DFT results

1. tetragonal gallium aluminum phosphide GaAl2P3 (space group I-4m2), ε_biax = +2% in the (001) plane: PET-MAD-S 1.6+D3(BJ) (machine-learned potential) lattice thermal conductivity at 300 K, averaged over x, y and z 46.31 W/m·K, κ_L (⊥ c, 300 K) 53.21 W/m·K, lattice thermal conductivity (κ_xx + κ_yy + κ_zz)/3 at 300 K with one isotope per element 47.32 W/m·K